First-principles data

Calculations on F-43m BAs(111)B on P63/mmc BN(0001) with r2SCAN+rVV10 yield an interface dipole of 0.28 eV.
Calculations on the tetragonal TiAl(101)/rhombohedral BiAlO3(11-20) interface with r2SCAN+rVV10 yield an interface dipole of 1.11 eV.
Calculations on 1L-GeS/1L-PdS2 with r2SCAN+rVV10 yield an interface dipole of -0.034 eV.
Calculations on the cubic SiGe(110)/tetragonal CuAlSe2(110) interface with r2SCAN+rVV10 yield an interface dipole of 0.23 eV.
With r2SCAN+rVV10, we obtain for the tetragonal NbP(001)/cubic AlSb(110) interface an interface dipole of 0.00 eV.
Calculations on the monoclinic Ni3Sn4(100)/α-BiNbO4(100) interface with r2SCAN+rVV10 yield an interface dipole of 0.10 eV.
With r2SCAN+rVV10, we obtain for P63mc InN(0001)A on P63/mmc YSF(0001) an interface dipole of -0.95 eV.
With r2SCAN+rVV10, we obtain for the tetragonal HfSiS(001)/cubic Bi4Si3O12(100) interface an interface dipole of 0.27 eV.